DFT results

MACE-MPA-0 (machine-learned potential) run on Ta5TiN3 (space group Cm, No. 8) finished: bulk modulus K = 293 GPa
DFT (LDA) run on ordered CdSe0.5Te0.5 (space group P3m1, No. 156) finished: bulk modulus K = 52 GPa
PET-OMat-S (machine-learned potential) run on germanium(IV) nitride (space group Fd-3m, No. 227), constrained to the Si3N4 lattice finished: bulk modulus K = 487 GPa [experiment: unstrained Ge3N4 (γ, spinel, Fd-3m): bulk modulus 295 GPa (equation of state)]
PET-OMAD-S (machine-learned potential) run on InGaAlAs3 (space group Fdd2, No. 43) finished: bulk modulus K = 60 GPa